Calculated properties

CaYRhPd (F-43m), Au substituting for Pd, 1 in 8
functional: HSE06
remark: doubtful: it includes the strain energy of another functional's geometry
substitution energy E_sub: 0.28 eV

As1 Fe2 P1 Sr1 (I4mm), lead on the arsenic site (Pb(As)), 1-in-5 replacement
functional: PET-OMat-S (machine-learned potential)
substitution energy E_sub: 2.33 eV

CsKSb3 (Fmmm), Sr substituting for K, 1 in 6
functional: r2SCAN+rVV10
substitution energy E_sub: -0.95 eV

KNaLi2S2 (P4mm), Sr substituting for K, 1 in 4
functional: AM05
remark: doubtful: it includes the strain energy of another functional's geometry
substitution energy E_sub: 0.44 eV

2H-WSe2 (P63/mmc), silicon on the tungsten site (Si(W)), 1-in-8 replacement
functional: LDA
remark: doubtful: it includes the strain energy of another functional's geometry
substitution energy E_sub: 3.72 eV

Ti3Cu3O (Fd-3m), C substituting for O, 1 in 4
functional: r2SCAN
substitution energy E_sub: 3.39 eV

Ag5 Ca6 Ir1 (C2/m), platinum on the silver site (Pt(Ag)) (next to 8 Ca), 1-in-15 replacement
functional: mBEEF
remark: doubtful: it includes the strain energy of another functional's geometry
substitution energy E_sub: -1.04 eV

Pb3Sn2S3Se2 (Cm), As substituting for Se (next to 6 Pb), 1 in 6
functional: MACE-MPA-0 (machine-learned potential)
substitution energy E_sub: 1.33 eV

H2 Hf1 Se1 (R3m), antimony on the selenium site (Sb(Se)), 1-in-16 replacement
functional: r2SCAN
remark: doubtful
substitution energy E_sub: 2.87 eV

Y4As3Te (P63/mmc), Cl substituting for Te, 1 in 6
functional: r2SCAN+SOC
remark: doubtful: it includes the strain energy of another functional's geometry
substitution energy E_sub: 0.22 eV

Hg1 Te1 (P3221), calcium on the mercury site (Ca(Hg)), 1-in-12 replacement
functional: PBEsol+D3
remark: doubtful: it includes the strain energy of another functional's geometry
substitution energy E_sub: -2.87 eV

C1 Cu1 N1 S1 (P63mc), rhodium on the copper site (Rh(Cu)), 1-in-8 replacement
functional: PBEsol
substitution energy E_sub: 1.68 eV

Li2MgCoF6 (R3), Zn substituting for Li (6-fold site), 1 in 8
functional: PBEsol
substitution energy E_sub: 3.23 eV

Au1 Cu2 Ga1 Te4 (I-42m), cadmium on the gallium site (Cd(Ga)), 1-in-4 replacement
functional: r2SCAN
substitution energy E_sub: 0.48 eV

Au2 Mg2 Y1 (I4/mmm), copper on the gold site (Cu(Au)), 1-in-10 replacement
functional: r2SCAN+SOC
remark: doubtful: it includes the strain energy of another functional's geometry
substitution energy E_sub: 1.38 eV

Al2 As3 In1 (Pmn21), lead on the indium site (Pb(In)), 1-in-4 replacement
functional: SCAN
remark: doubtful: it includes the strain energy of another functional's geometry
substitution energy E_sub: 1.44 eV

Ag2 Cu2 O3 (Fddd), nitrogen on the oxygen site (N(O)) (next to 4 Cu), 1-in-12 replacement
functional: SevenNet-l3i5 (machine-learned potential)
substitution energy E_sub: 3.05 eV

Al2O3 (Pbcn), In substituting for Al, 1 in 16
functional: HSE06
substitution energy E_sub: 4.67 eV

As4 Ga3 In2 P1 (Cm), aluminum on the indium site (Al(In)) (next to 3 As and 1 P), 1-in-6 replacement
functional: PBEsol
substitution energy E_sub: -0.58 eV

Al2 Ga4 N5 P1 (R3), arsenic on the nitrogen site (As(N)) (site 3 of 3), 1-in-10 replacement
functional: LDA
remark: doubtful: it includes the strain energy of another functional's geometry
substitution energy E_sub: 3.35 eV

ZrRhNiIn (F-43m), Cd substituting for In, 1 in 8
functional: r2SCAN
substitution energy E_sub: 0.61 eV

Al1 Mn1 V4 (P4/mmm), zirconium on the vanadium site (Zr(V)) (next to 4 Al, 1 Mn and 9 V), 1-in-16 replacement
functional: PET-OMAD-S (machine-learned potential)
remark: doubtful: it relaxed to a cell whose proportions differ from the given one's by over 8%
substitution energy E_sub: 0.24 eV

O9 Sc4 Sr3 (R3), yttrium on the strontium site (Y(Sr)) (site 3 of 3), 1-in-6 replacement
functional: SevenNet-l3i5 (machine-learned potential)
substitution energy E_sub: -0.27 eV

C2 N2 Nb1 Ti3 (R3m), sulfur on the carbon site (S(C)) (next to 6 Ti), 1-in-8 replacement
functional: HSE06
substitution energy E_sub: 0.34 eV